Simulation summary

Task: estimate the r2SCAN+rVV10 result for the reaction O-H* + Y(MeCp)3 → O-Y(MeCp)2* + MeCpH (Y(MeCp)3 = tris(methylcyclopentadienyl)yttrium) at a full inhibitor layer of butanethiol (bound by BuSH + OH* → C4H9S* + H2O; 3.3 per nm²), less one molecule per cell, on amorphous HfO$_{2}$ surface with an OH density of 6.7 nm⁻² (1.19 nm² supercell) (remark: not checked against measurements; an unconfirmed saddle; one patch of a glass that a learned potential made).
Answer: transition-state energy referenced to the reactants at infinite separation -0.59 eV, barrier height measured from the adsorbed state 0.83 eV and increase in TS energy caused by the inhibitor, relative to the uninhibited surface, each at its best site 0.40 eV

Q: What does transition-state theory on optB88-vdW//r2SCAN+rVV10 give for the reaction Mo(CO)6 → Mo(CO)5* + CO at a full inhibitor layer of (dimethylamino)dimethyl(octyl)silane (bound by SiMe2(nOct)(NMe2) + H* → SiC10H23* + C2H7N; 2.8 per nm²) on amorphous SiO2 with 4.1 OH per nm² (1.45 nm² cell, gas at 10 Pa) (remark: not checked against measurements; a higher saddle may lie on the way; an unconfirmed saddle; one patch of a glass that a learned potential made; the slab has a lower form; with estimated vibrations)?
A: The Arrhenius activation energy of the reaction from the adsorbed state at 250 °C is 2.91 eV, the log10 of the rate constant from the adsorbed state in s⁻¹ at 250 °C is -15.9, the log10 of the backward rate constant (s⁻¹) at 250 °C is 11.2 and the log10 of the reaction probability at 250 °C is -24.0.

Task: estimate the rev-vdW-DF2//r2SCAN+rVV10 result for tricarbonyl(trimethylenemethane)ruthenium adsorbed on a full inhibitor layer of butanoic acid (bound by nPrCOOH → C4H7O2* + ½ H2; 5.6 per nm²), less one molecule per cell, on pristine TiN(100) (1.78 nm² supercell) (remark: not checked against measurements; its electronic state is in doubt).
Answer: molecular ΔE$_{ads}$ (negative for binding) -0.33 eV